First-principles data

With PBEsol, we obtain for rhombohedral MgTiSe$_{3}$ (R$\bar{3}$, #148) a lowest optical phonon at the zone centre (negative if imaginary) of 64.04 cm⁻¹.